Calculated properties

Within r2SCAN+D3(BJ), triclinic Hf₂ZrTaSe₂Te₆ in P1, triclinic is found to have a D(E) averaged from about 0.4 eV below to about 0.4 eV above E_F of 0.377 states/eV per atom, a maximum zone-centre vibrational frequency of the computational cell of 219.8 cm⁻¹ and a mixing enthalpy with respect to Cm HfZrSeTe₃ and Cm HfTaSeTe₃ of 3.904 meV per atom.

Within PET-OMat-S (machine-learned potential), orthorhombic Sc₂Ni₅RhB₄ in Cmmm, orthorhombic (remark: doubtful: the cell and its end members may not have kept one structure) is found to have a mixing enthalpy with respect to P6/mmm ScRh₃B₂ and P6/mmm ScNi₃B₂ of 7.648 meV per atom.

Within HSE06 hybrid DFT, delafossite PdCoO₂ is found to have a D(E) averaged from about 0.2 eV below to about 0.2 eV above E_F of 0.076 states/eV per atom.

Within r2SCAN meta-GGA, In3GaAsSb3 in R3m (remark: without LO-TO splitting) is found to have a maximum zone-center phonon frequency (no LO-TO splitting) of 211 cm⁻¹.